{"formula": "L12 Cu3Al", "case": "H_i defect", "xc": "DFT (r2SCAN)", "binding energy of a single interstitial H atom [eV]": -0.62, "partial atomic volume of a single added H atom [Å^3]": 2.9, "M_tot(host cell + one H atom) − M_tot(host cell) [Bohr magnetons]": 0.00}
{"formula": "ZrAl4C4", "sg": "P-3m1", "case": "interstitial H", "xc": "DFT (r2SCAN)", "binding energy of a single interstitial H atom [eV]": 0.11, "partial atomic volume of a single added H atom [Å^3]": 1.4, "M_tot(host cell + one H atom) − M_tot(host cell) [Bohr magnetons]": 0.00}
{"formula": "TiPtSi (titanium platinum silicide)", "sg": "Pnma", "case": "H_i defect", "xc": "DFT (r2SCAN)", "binding energy of a single interstitial H atom [eV]": -0.31, "partial atomic volume of a single added H atom [Å^3]": 1.6, "M_tot(host cell + one H atom) − M_tot(host cell) [Bohr magnetons]": 0.00}
{"formula": "Ta-Nb compound Ta2Nb3", "sg": "Fmmm", "case": "H_i defect", "xc": "DFT (r2SCAN)", "binding energy of a single interstitial H atom [eV]": 0.52, "partial atomic volume of a single added H atom [Å^3]": 2.9, "M_tot(host cell + one H atom) − M_tot(host cell) [Bohr magnetons]": 0.00}
{"formula": "NbGe (niobium germanide)", "sg": "P213", "case": "H_i defect", "xc": "DFT (r2SCAN)", "remark": "with a doubt in its output", "binding energy of a single interstitial H atom [eV]": 0.35}
{"formula": "Sc2C (discandium carbide)", "sg": "P-3m1", "case": "H_i defect", "xc": "DFT (r2SCAN)", "binding energy of a single interstitial H atom [eV]": 1.04, "partial atomic volume of a single added H atom [Å^3]": 0.0, "M_tot(host cell + one H atom) − M_tot(host cell) [Bohr magnetons]": 1.05}
{"formula": "Zr-Rh-Al compound Zr2Rh5Al", "sg": "Pbam", "case": "H_i defect", "xc": "DFT (r2SCAN)", "binding energy of a single interstitial H atom [eV]": 0.15, "partial atomic volume of a single added H atom [Å^3]": 2.6, "M_tot(host cell + one H atom) − M_tot(host cell) [Bohr magnetons]": 0.00}
{"formula": "NaAu3Ge", "sg": "Pa-3", "case": "interstitial H", "xc": "DFT (r2SCAN)", "binding energy of a single interstitial H atom [eV]": -0.77, "partial atomic volume of a single added H atom [Å^3]": 4.7, "M_tot(host cell + one H atom) − M_tot(host cell) [Bohr magnetons]": 0.00}
{"formula": "SrSiO3 (strontium metasilicate)", "sg": "P-1", "case": "H_i defect", "xc": "DFT (r2SCAN)", "binding energy of a single interstitial H atom [eV]": -2.36, "partial atomic volume of a single added H atom [Å^3]": 3.9, "M_tot(host cell + one H atom) − M_tot(host cell) [Bohr magnetons]": 1}
{"formula": "Y-Mg-Al compound YMg16Al12", "sg": "I-43m", "case": "H_i defect", "xc": "DFT (r2SCAN)", "binding energy of a single interstitial H atom [eV]": -0.32, "partial atomic volume of a single added H atom [Å^3]": 3.3, "M_tot(host cell + one H atom) − M_tot(host cell) [Bohr magnetons]": 0.00}
{"formula": "Ti3NbC2 (titanium niobium carbide)", "sg": "R-3m", "case": "H_i defect", "xc": "DFT (r2SCAN)", "binding energy of a single interstitial H atom [eV]": 0.82, "partial atomic volume of a single added H atom [Å^3]": 0.3, "M_tot(host cell + one H atom) − M_tot(host cell) [Bohr magnetons]": 0.00}
{"formula": "Hf5TiC5", "sg": "C2/m", "case": "interstitial H", "xc": "DFT (r2SCAN)", "binding energy of a single interstitial H atom [eV]": 0.58, "partial atomic volume of a single added H atom [Å^3]": -0.1, "M_tot(host cell + one H atom) − M_tot(host cell) [Bohr magnetons]": 0.00}
{"formula": "Y-Co-Ga compound Y4CoGa12", "sg": "Im-3m", "case": "H_i defect", "xc": "DFT (r2SCAN)", "binding energy of a single interstitial H atom [eV]": -0.30, "partial atomic volume of a single added H atom [Å^3]": 2.8, "M_tot(host cell + one H atom) − M_tot(host cell) [Bohr magnetons]": 0.00}
{"formula": "rock-salt lanthanum monoantimonide", "sg": "Fm-3m", "case": "H_i defect", "xc": "r2SCAN+rVV10", "binding energy of a single interstitial H atom [eV]": -0.75, "partial atomic volume of a single added H atom [Å^3]": -0.9, "M_tot(host cell + one H atom) − M_tot(host cell) [Bohr magnetons]": 0.00}
{"formula": "Pr-Ni compound Pr7Ni3", "sg": "P63mc", "case": "H_i defect", "xc": "BEEF-vdW", "remark": "4f moments left out", "binding energy of a single interstitial H atom [eV]": 0.55, "partial atomic volume of a single added H atom [Å^3]": 5.3, "M_tot(host cell + one H atom) − M_tot(host cell) [Bohr magnetons]": 0.00}
{"formula": "Sr-Mg-In compound Sr2Mg16In", "sg": "R3m", "case": "H_i defect", "xc": "DFT (r2SCAN)", "binding energy of a single interstitial H atom [eV]": 0.13, "partial atomic volume of a single added H atom [Å^3]": -0.4, "M_tot(host cell + one H atom) − M_tot(host cell) [Bohr magnetons]": 0.00}